Calculated properties

formula & case & method & net spin on the atom (in its Voronoi cell) [electrons] \\
\hline
4H-SiC & Hg incorporated on the Si sublattice, 4H polytype, charge 0, spin 1, on the hexagonal site of Si, about Cs symmetry, nucleus: Si with 4 C at 1.86 to 1.89 Å, 3.8 Å from the atom with the most spin, mean of 2 alike & r²SCAN on HSE06 geometries & 0.009 \\